{"compound": "Cu (copper)", "space_group": "Fm-3m", "system": "Ru_Cu–F_Cu defect pair, 108-atom host supercell", "method": "PBEsol on rescaled r²SCAN geometries", "remark": "not checked against measurements; only an order of magnitude, with no vibrational entropy", "log10 of the equilibrium association constant K = [XY]/([X][Y]) in dilute solution at 100 °C (pair and free-solute concentrations per host atom)": 0.7, "log10 of the equilibrium association constant K = [XY]/([X][Y]) in dilute solution at 400 °C (pair and free-solute concentrations per host atom)": 0.5}